Simulation summary

otherwise adsorbate-free Si0.5Ge0.5(001) 2×1 surface, epitaxially strained to Si (−2.0%), reaction AsH2* → AsH* + H* (decomposition of an adsorbed fragment; the group's H moves to a surface Si atom that is two bonds from its site, and its As atom bonds to a surface Ge atom that is two bonds from its site) at the two atoms of one dimer (Si-AsH2 and Si-H), periodic surface cell, 2.36 nm² by r2SCAN+rVV10 (remark: this method missed its lab check on barriers; a state with two lone dangling bonds may have a lower, spin-polarized form; one random arrangement of the alloy; the reference surface relaxed to a lower form) => reverse barrier 0.88 eV